[r²SCAN+rVV10] α-cristobalite SiO2(101) with a single-silanol density of 4.9 nm⁻², band of the bend of OH bonded to Si (the higher in wavenumber of 2 such; one mode per cell) at the reacting site before the step O-Ru(C5H5)* + H2O → O-Ru(OH)* + CpH (earlier: RuCp2 binds at O-H and loses Cp as CpH), 1.6 nm² surface cell (remark: such values missed their lab check in r2SCAN+rVV10): harmonic vibrational wavenumber ν̃ = 1046 1/cm
[r²SCAN+rVV10] hydroxylated monoclinic HfO2(-111), with 2.3 terminal OH and 2.3 bridging OH per nm², loss peak (mostly the O-H stretch of OH bonded to Hf) in the infrared difference spectrum (after less before, reacting groups only, field normal to the surface, 20 cm-1 line width) of the step O-H* + Si2Cl6 → O-Si(SiCl3)Cl2* + HCl (SiCl3 = trichlorosilyl), 1.3 nm² cell (remark: such values missed their lab check in r2SCAN+rVV10; the product may have lower forms): harmonic vibrational wavenumber ν̃ = 3809 1/cm